PBE against the same mixture run on LuCCl (C2/m, No. 12), compare: mixture finished: PBE decomposition energy Ed (compound minus competing-phase mixture) = 99 meV atom⁻¹
PBE against the same mixture run on Bi2GeTe4 (R-3m, No. 166), compare: mixture finished: PBE decomposition energy Ed (compound minus competing-phase mixture) = 5 meV atom⁻¹